Calculated properties

Compound & Space group & Method & Average volume per atom [Å³ per atom] \\
\hline
hexagonal HfNiGe & P6$_3$mc, no. 186 & GGA-PBEsol & 15.2 \\
orthorhombic Ta$_2$W$_3$ & Fmmm, no. 69 & HSE & 16.6 \\